First-principles data

orthorhombic Al<sub>3</sub>InPAs<sub>3</sub> in Pmm2 was studied in GFN1-xTB (tight binding), where its energy of mixing from In4PAs3 and Al4PAs3 in the Pmm2 structure equals -186.5 meV/atom.